Within B3LYP, Al₄In₂P₃As₃ in Cm, No. 8 (remark: doubtful: it includes the strain energy of another functional's geometry) is found to have a mixing energy relative to In₂PAs and Al₂PAs in the Cm structure of 20.47 meV atom⁻¹.
Al5InP3As3 in Cm was studied in PBEsol (remark: doubtful: it includes the strain energy of another functional's geometry), where its mixing energy relative to In₂PAs and Al₂PAs in the Cm structure equals 7.017 meV atom⁻¹.